DFT results

[LDA] Ba3Ru2O7 [I4/mmm], +2% uniaxial strain along [001] (remark: doubtful): near-Fermi-level density of states (DOS, window half-width ≈ 0.4 eV) = 0.627 states/eV per atom, largest atomic spin magnetic moment = 0.270 μB
[PBE] Fe3Pt3PdNi5 [Pm], [100] axis strained uniaxially by +0.5%: near-Fermi-level density of states (DOS, window half-width ≈ 0.4 eV) = 0.939 states/eV per atom, spin polarization ratio near the Fermi energy = -54.17 %, largest atomic spin magnetic moment = 3.084 μB, E(ε) − E(0) = 0.192 meV atom⁻¹, uniaxial stress (tension positive) = 1.092 GPa
[r2SCAN] L11 PtCo [R-3m] (remark: not the ground state): near-Fermi-level density of states (DOS, window half-width ≈ 0.4 eV) = 1.044 states/eV per atom, largest atomic spin magnetic moment = 2.009 μB; vs measured: PtCo (CuAuI type, P4/mmm): ordered moment = 1.6 μB (for Co, ordered)
[PBEsol] magnetite (Fe3O4) [Fd-3m], +0.8% biaxial strain in the (001) plane (remark: doubtful): near-Fermi-level density of states (DOS, window half-width ≈ 0.4 eV) = 0.452 states/eV per atom
[PBE] TaW3O8 [Pmmm], biaxial ε∥ = -0.75%, (100) plane: near-Fermi-level density of states (DOS, window half-width ≈ 0.4 eV) = 0.401 states/eV per atom, E(ε) − E(0) = 2.585 meV atom⁻¹, average of the two in-plane principal stresses (tension taken as positive) = -4.417 GPa
[revPBE+D3(BJ)] InLiO [P4/mmm]: near-Fermi-level density of states (DOS, window half-width ≈ 0.4 eV) = 0.155 states/eV per atom
[PBEsol] μ-Nb6Fe7 [R-3m]: near-Fermi-level density of states (DOS, window half-width ≈ 0.4 eV) = 1.163 states/eV per atom, spin polarization ratio near the Fermi energy = -5.66 %, largest atomic spin magnetic moment = 1.427 μB
[AM05] Ta3VO8 [Immm], at a pressure of 20 GPa: near-Fermi-level density of states (DOS, window half-width ≈ 0.4 eV) = 0.393 states/eV per atom, spin polarization ratio near the Fermi energy = 20.70 %, largest atomic spin magnetic moment = 1.724 μB
[LDA] antimony [P63/mmc]: near-Fermi-level density of states (DOS, window half-width ≈ 0.4 eV) = 0.656 states/eV per atom
[PBEsol] MnFe2Ni9 [Cmmm]: near-Fermi-level density of states (DOS, window half-width ≈ 0.4 eV) = 0.831 states/eV per atom, spin polarization ratio near the Fermi energy = -37.78 %, largest atomic spin magnetic moment = 3.264 μB
[PBEsol] La-123 (La-123), biaxial ε∥ = +2%, (001) plane: near-Fermi-level density of states (DOS, window half-width ≈ 0.4 eV) = 0.478 states/eV per atom
[LDA] WSnSe4 [Pmn21]: near-Fermi-level density of states (DOS, window half-width ≈ 0.4 eV) = 0.417 states/eV per atom
[PBEsol] Cu2Ga2HfSnO8 [Imm2], at the lattice parameters of Cu2In2HfSnO8: near-Fermi-level density of states (DOS, window half-width ≈ 0.4 eV) = 0.319 states/eV per atom, spin polarization ratio near the Fermi energy = -33.03 %, largest atomic spin magnetic moment = 0.182 μB
[PBE] Re3P [I-42m]: near-Fermi-level density of states (DOS, window half-width ≈ 0.4 eV) = 0.605 states/eV per atom
[r2SCAN] In4Ga2NSb5 [P3m1]: near-Fermi-level density of states (DOS, window half-width ≈ 0.4 eV) = 0.108 states/eV per atom
[vdW-DF-cx] TiPd4Te6Se4 [P3m1]: near-Fermi-level density of states (DOS, window half-width ≈ 0.4 eV) = 0.509 states/eV per atom
[r2SCAN+rVV10] ordered WZrS2.5Se1.5 [P3m1]: near-Fermi-level density of states (DOS, window half-width ≈ 0.4 eV) = 0.205 states/eV per atom
[PBE] WMo5N6 [P-3m1], applied [0001]–[11-20] shear of +2.25%: near-Fermi-level density of states (DOS, window half-width ≈ 0.4 eV) = 0.486 states/eV per atom, E(ε) − E(0) = 4.306 meV atom⁻¹, shearing stress = 5.990 GPa
[PBE] Ag7Cu5Sn3Sb [Pmm2], +3.38% shear strain between [001] and [010]: near-Fermi-level density of states (DOS, window half-width ≈ 0.4 eV) = 0.268 states/eV per atom, E(ε) − E(0) = 0.761 meV atom⁻¹, shearing stress = 0.464 GPa
[PBE+D3(BJ)] Ta2SSe3 [R3m], +3% biaxial strain in the (0001) plane, other dimensions held (remark: doubtful): near-Fermi-level density of states (DOS, window half-width ≈ 0.4 eV) = 0.609 states/eV per atom
[LDA] LiAlTaP3 [Ama2], applied [001]–[010] shear of +3%: near-Fermi-level density of states (DOS, window half-width ≈ 0.4 eV) = 0.302 states/eV per atom
[PBE] PdCo2 [P-6m2]: near-Fermi-level density of states (DOS, window half-width ≈ 0.4 eV) = 1.014 states/eV per atom, spin polarization ratio near the Fermi energy = -66.23 %, largest atomic spin magnetic moment = 1.898 μB
[PBE] PtNi7Si8 [Cm], at 2.5 GPa: near-Fermi-level density of states (DOS, window half-width ≈ 0.4 eV) = 0.292 states/eV per atom
[PBE] HfTaNbC3 [P3m1]: near-Fermi-level density of states (DOS, window half-width ≈ 0.4 eV) = 0.288 states/eV per atom